Calculated properties

Calculations on Si(OMe)4 adsorbed on bare Cu(111) (intact molecule, surface coverage 1.14 nm^-2) with r2SCAN+rVV10 yield a shortest bond from adsorbate O to surface Cu of 2.25 Å, a largest change in C-O bond length on adsorption of 0.022 Å and a largest change in Si-O bond length on adsorption of 0.020 Å.